According to r2SCAN+rVV10, Ti4CoIr3As4 (space group P-43m, cubic) (remark: doubtful: it includes the strain energy of another functional's geometry) has a ΔHf of -0.93 eV atom⁻¹.